First-principles data

ωB97M-V//PBE0-D3(BJ) predicts that the gas-phase reaction W(CO)5(NCMe) → W(CO)4(NCMe) + CO (NCMe: acetonitrile) (remark: this method missed its lab check) has a ΔG (700 K, 1 bar) of 52 kJ mol⁻¹.